Calculated properties

When a Zn atom (neighbours O at 1.92, 1.94 and 1.99 Å; nearest metal Ga at 2.90 Å; 4.47 Å from the defect) with the most spin in its sphere at an O vacancy holding one H (charge 0; as H on metal; the missing O was bonded to 3 In and 1 Ga; nearest metals Ga at 1.7 Å, In at 2.0 Å, In at 2.3 Å, In at 2.5 Å and Ga at 3.4 Å) in InGaZnO4 with an amorphous structure is calculated with HSE06 on r²SCAN geometries (remark: a learned potential made the glass; this form is never the stable one in HSE06), the s-orbital spin population in the atom's PAW sphere is 0.078 electrons, the p-projected spin density integrated over the atomic PAW sphere is 0.062 electrons and the d-orbital spin population in the atom's PAW sphere is -0.001 electrons.